DFT results

InGa2As2Sb (I-4m2), (100) surface, 6.3 Å film by r2SCAN+SOC (remark: doubtful: it includes the strain energy of another functional's geometry) → surface energy per unit area 0.62 J/m^2
hafnium platinum silicide (HfPtSi) (#62), Mn replacing Pt, 1 in 8 by DFT (r2SCAN) → substitutional energy 1.31 eV
intermetallic RuPtNi2 (#123) by mBEEF → density of electronic states g(E) within roughly 0.2 eV on either side of the Fermi level 0.881 states/eV per atom
Ni3AgSn2Sb (Cm), (010) surface, 10.3 Å film by DFT (r2SCAN) → surface energy per unit area 1.00 J/m^2
intermetallic IrIn2 (#225) by MS-PBEl → theoretical band gap 0.00 eV
Ca4Pb6As6O24BrCl (P-3) by hybrid DFT (HSE06) (remark: doubtful) → orientationally averaged effective hole mass (harmonic average) 1.838 m₀
intermetallic CaZnIn5 (#123), Sn replacing Zn, 1 in 4 by r2SCAN+D3(BJ) → density of electronic states g(E) within roughly 0.4 eV on either side of the Fermi level 0.339 states/eV per atom
Ir3Te8 (R-3), I substituting for Te (4-fold site), 1 in 32 by DFT (r2SCAN) → density of electronic states g(E) within roughly 0.4 eV on either side of the Fermi level 0.264 states/eV per atom
intermetallic Pd3InSn2(110) (#63), 12.2 Å film by SOGGA → E_vac − E_F 4.31 eV
Nb5As4 (I4/m), Ti substituting for Nb (12-fold site), 1 in 15 by DFT (r2SCAN) → substitutional energy -0.11 eV
Hg8BeMgS4Se6 (#5) by SevenNet-0 (machine-learned potential) → bulk modulus K 44 GPa
intermetallic La5Ga2Sn (#140), neutral Ga on the Sn site, 32-atom cell by DFT (r2SCAN) → mean radial displacement of the defect's first coordination shell (positive outward) -0.077 Å, maximum host-atom displacement 0.238 Å